Simulation summary

Neutral V_H in CuH3NCl (I2_13, No. 199) (48-atom cell, chemical potentials of the pure elements) was studied in PBEsol, where its defect formation enthalpy ΔH_f equals 1.6 eV.